Simulation summary

Calculations on an O atom (bonded to 2 Ga and 2 Zn at 1.94 to 2.08 Å) in InGaZnO₄ in the amorphous phase (quenched sample no. 6, free of defects) with r2SCAN (remark: such values missed their lab check; a learned potential made the glass) yield a quadrupole coupling C_Q of ¹⁷O of -1.87 MHz and a field-gradient asymmetry η of 0.14.
Calculations on an O atom (bonded to 2 In and 2 Ga; 2.18 Å from the defect) at an O vacancy (charge +2; the missing O was bonded to 1 In and 2 Ga; nearest metals Ga at 2.1 Å, In at 2.4 Å, Ga at 2.5 Å, Ga at 3.2 Å and Ga at 3.4 Å) in amorphous In-Ga-Zn-O (In:Ga:Zn = 1:2:1) with HSE06 on r2SCAN geometries (remark: such values missed their lab check; a learned potential made the glass) yield a quadrupole coupling C_Q of ¹⁷O of 3.01 MHz.
With r2SCAN, we obtain for an O atom (bonded to 1 In and 2 Ga; 2.61 Å from the defect) at an O vacancy (charge 0; the missing O was bonded to 1 In and 1 Ga; nearest metals Ga at 1.6 Å, In at 1.7 Å, Ga at 2.8 Å, Zn at 3.0 Å and Ga at 3.7 Å) in amorphous In-Ga-Zn-O (In:Ga:Zn = 1:4:1) (remark: such values missed their lab check; a learned potential made the glass) a quadrupole coupling C_Q of ¹⁷O of 5.97 MHz and a field-gradient asymmetry η of 0.43.
With HSE06 on r2SCAN geometries, we obtain for an O atom (bonded to 1 In, 1 Ga and 1 Zn; 1.89 Å from the defect) at interstitial H (charge +1; as a hydroxyl; nearest metals Ga at 2.4 Å, In at 2.7 Å, In at 2.8 Å, Ga at 2.9 Å and Zn at 3.0 Å) in amorphous In-Ga-Zn-O (In:Ga:Zn = 2:1:1) (remark: such values missed their lab check; a learned potential made the glass) a quadrupole coupling C_Q of ¹⁷O of 3.06 MHz.
With HSE06 on r2SCAN geometries, we obtain for an O atom (bonded to 4 In at 2.20 to 2.26 Å) in amorphous In-Ga-Zn oxide (In:Ga:Zn = 3:1:1) (defect-free, quenched sample 1) (remark: such values missed their lab check; a learned potential made the glass) a quadrupole coupling C_Q of ¹⁷O of 2.66 MHz.